DFT results

PBE predicts that monoclinic CoCu2Pd3In6 (P2/m, #10) (fixed CoCu2Au3In6 cell) has a mean distance to the nearest neighbour of 2.747 Å and a mean distance from the Pd site to its 10 nearest neighbours of 2.822 Å. PBEsol gives orthorhombic TaHf2NbGe4 (Pmmm, #47) (fixed TaHf2NbSi4 cell) a mean distance to the nearest neighbour of 2.624 Å and a mean distance from the Ge site to its 12 nearest neighbours of 2.868 Å. PBE predicts that alpha-quartz SiO2 (P3121) (+2% biaxial strain in the (0001) plane, other dimensions held) has a mean distance to the nearest neighbour of 1.626 Å, a shortest distance from O to its first shell of neighbours of 1.626 Å and a longest distance from O to its first shell of neighbours of 1.628 Å. PBE predicts that trigonal Cd2MgSeTe2 (P3m1, #156) ((0001) biaxial strain, ε∥ = +2%, ε⊥ = 0) has a mean distance to the nearest neighbour of 2.766 Å, a shortest distance from Mg to its first shell of neighbours of 2.607 Å and a longest distance from Mg to its first shell of neighbours of 2.843 Å. PBE gives a freestanding sheet of BiSbSeTe2 (+4% in-plane biaxial strain) a mean distance to the nearest neighbour of 3.074 Å, a height between the outermost atoms of 6.899 Å, a shortest distance from Se to its first shell of neighbours of 3.089 Å and a longest distance from Se to its first shell of neighbours of 3.147 Å. PBEsol gives Sn2GeSiO8 (P2/m) (-3% biaxial strain in the (001) plane, other dimensions held) a mean distance to the nearest neighbour of 1.847 Å, a shortest distance from Ge to its first shell of neighbours of 1.848 Å and a longest distance from Ge to its first shell of neighbours of 1.889 Å. r2SCAN gives monoclinic Ru3IrO8 (C2/m, #12) ((001) biaxial strain, ε∥ = +1.5%, ε⊥ = 0) a mean distance to the nearest neighbour of 1.962 Å, a shortest distance from Ru to its first shell of neighbours of 1.956 Å and a longest distance from Ru to its first shell of neighbours of 2.017 Å. r2SCAN predicts that WO3 (P-421m) (remark: doubtful) has a mean distance to the nearest neighbour of 1.783 Å and a shortest distance from W to another atom of 1.759 Å. PBEsol gives FeNiB2 (I-4m2) (-4.5% biaxial strain in the (110) plane, other dimensions held) a mean distance to the nearest neighbour of 1.863 Å, a shortest distance from B to its first shell of neighbours of 1.750 Å and a longest distance from B to its first shell of neighbours of 1.750 Å. PBEsol predicts that a freestanding sheet of SnAsSe3 (+4.8% in-plane uniaxial strain perpendicular to the shortest lattice vector) has a mean distance to the nearest neighbour of 2.472 Å, a height between the outermost atoms of 3.676 Å, a shortest distance from Se to its first shell of neighbours of 2.361 Å, a longest distance from Se to its first shell of neighbours of 2.408 Å and a transverse strain in the plane of -3.327 %. r2SCAN gives monoclinic Al5InAsSb5 (Cm, #8) (fixed InGa5AsSb5 cell) a mean distance to the nearest neighbour of 2.610 Å and a mean distance from the Al site to its 4 nearest neighbours of 2.632 Å. PBEsol predicts that trigonal Cs2ZrF6 (P-3m1, #164) (remark: doubtful) has a mean distance to the nearest neighbour of 2.251 Å and a mean distance from the Zr site to its 6 nearest neighbours of 2.014 Å. PBE gives Co2PtNi (Cmmm) (on the lattice of Co2PtPd) a mean distance to the nearest neighbour of 2.658 Å and a mean distance from the Ni site to its 12 nearest neighbours of 2.665 Å. PBEsol predicts that monoclinic FeAsS (P21/c, #14) ((001) biaxial strain, ε∥ = -2.25%, ε⊥ = 0) has a mean distance to the nearest neighbour of 2.183 Å, a shortest distance from As to its first shell of neighbours of 2.293 Å and a longest distance from As to its first shell of neighbours of 2.360 Å. PBEsol predicts that tetragonal SrPbHf2O6 (P4/mmm, #123) (fixed SrPbTi2O6 cell) has a mean distance to the nearest neighbour of 2.111 Å and a mean distance from the Hf site to its 6 nearest neighbours of 1.955 Å. PBEsol gives zinc-blende SiGe ((110) biaxial strain, ε∥ = +1.6%, ε⊥ = 0) a mean distance to the nearest neighbour of 2.417 Å, a shortest distance from Ge to its first shell of neighbours of 2.417 Å and a longest distance from Ge to its first shell of neighbours of 2.430 Å. PBE predicts that CuAu-I-type MnPd (+1.5% shear, axes [100] and [001]) has a mean distance to the nearest neighbour of 2.705 Å, a shortest distance from Mn to its first shell of neighbours of 2.705 Å and a longest distance from Mn to its first shell of neighbours of 2.848 Å. PBE gives tetragonal SrPbTi2O6 (P4/mmm, #123) (fixed SrPbSn2O6 cell) a mean distance to the nearest neighbour of 2.224 Å and a mean distance from the Ti site to its 6 nearest neighbours of 2.060 Å. PBEsol predicts that orthorhombic IrCuAl2 (Cmme, #67) ((010) biaxial strain, ε∥ = +2.4%, ε⊥ = 0) has a mean distance to the nearest neighbour of 2.572 Å, a shortest distance from Ir to its first shell of neighbours of 2.582 Å and a longest distance from Ir to its first shell of neighbours of 3.236 Å. PBEsol predicts that a freestanding sheet of Ti2N2FBr (+1% in-plane biaxial strain) has a mean distance to the nearest neighbour of 2.101 Å, a height between the outermost atoms of 4.833 Å, a shortest distance from N to its first shell of neighbours of 1.984 Å and a longest distance from N to its first shell of neighbours of 2.013 Å. PBEsol gives W3Mo (P2/m) (+1.5% uniaxial strain along [100], other dimensions held) a mean distance to the nearest neighbour of 2.729 Å, a shortest distance from W to its first shell of neighbours of 2.728 Å and a longest distance from W to its first shell of neighbours of 2.778 Å. PBEsol gives tetragonal AgBi2 (I4/mmm, #139) (fixed AgIn2 cell) a mean distance to the nearest neighbour of 2.975 Å and a mean distance from the Bi site to its 12 nearest neighbours of 3.175 Å. PBEsol predicts that tetragonal Hf2N (P42/mnm, #136) ((001) biaxial strain, ε∥ = +2.25%, ε⊥ = 0) has a mean distance to the nearest neighbour of 2.238 Å, a shortest distance from Hf to its first shell of neighbours of 2.238 Å and a longest distance from Hf to its first shell of neighbours of 2.269 Å. PBEsol predicts that PbSiGe2 (Pmm2) (+4.5% shear strain between [100] and [001]) has a mean distance to the nearest neighbour of 2.504 Å, a shortest distance from Pb to its first shell of neighbours of 2.639 Å and a longest distance from Pb to its first shell of neighbours of 2.700 Å. r2SCAN predicts that Ta3Ga (Cmmm) (on the lattice of V3Ga) has a mean distance to the nearest neighbour of 2.560 Å and a mean distance from the Ta site to its 14 nearest neighbours of 2.803 Å. PBE+D3(BJ) gives trigonal Hf2ZrSe6 (P-3m1, #164) ((0001) biaxial strain, ε∥ = -3%, ε⊥ = 0) a mean distance to the nearest neighbour of 2.652 Å, a shortest distance from Se to its first shell of neighbours of 2.647 Å and a longest distance from Se to its first shell of neighbours of 2.660 Å. PBEsol predicts that a freestanding sheet of Sb has a mean distance to the nearest neighbour of 2.814 Å, a height between the outermost atoms of 2.784 Å, a lattice constant a of 4.343 Å, a lattice constant b of 4.694 Å and a mean distance from the Sb site to its 3 nearest neighbours of 2.878 Å. PBEsol predicts that a freestanding sheet of TiSe2 (+1.2% in-plane biaxial strain) has a mean distance to the nearest neighbour of 2.541 Å, a height between the outermost atoms of 3.076 Å, a shortest distance from Ti to its first shell of neighbours of 2.541 Å and a longest distance from Ti to its first shell of neighbours of 2.541 Å. PBEsol predicts that monoclinic In4Al2P3Sb3 (Cm, #8) (fixed In4Al2P3As3 cell) has a mean distance to the nearest neighbour of 2.471 Å and a mean distance from the Sb site to its 4 nearest neighbours of 2.631 Å. PBEsol predicts that a freestanding sheet of Re2VS4Se2 (+2% in-plane biaxial strain) has a mean distance to the nearest neighbour of 2.382 Å, a height between the outermost atoms of 3.166 Å, a shortest distance from S to its first shell of neighbours of 2.329 Å and a longest distance from S to its first shell of neighbours of 2.429 Å. PBEsol gives trigonal MoNbN (P3m1, #156) (fixed TaNbN cell) a mean distance to the nearest neighbour of 2.133 Å and a mean distance from the Mo site to its 3 nearest neighbours of 2.119 Å. LDA gives Zn4WO7 (F-43m) (+2% biaxial strain in the (111) plane, other dimensions held) a mean distance to the nearest neighbour of 1.910 Å, a shortest distance from O to its first shell of neighbours of 1.874 Å and a longest distance from O to its first shell of neighbours of 1.960 Å.